Computed values

formula; symmetry; system; theory; result
IrFe5Si2; #115; -; r2SCAN; formation energy from the elements -0.30 eV per atom
KBa2Nb3O9; P-3m1; (10-11) surface; r2SCAN; work function 3.11 eV
Ti3CN2; P-3m1; -; r2SCAN; "mass density 5.24 g/cm^3; formation energy ΔEcp relative to the most competing phases 11 meV/atom; cohesive energy of the solid 6.85 eV per atom; DOS(EF) 0.37 per eV per atom"
ThBa6O8; #225; -; r2SCAN; low-frequency dielectric constant 25.8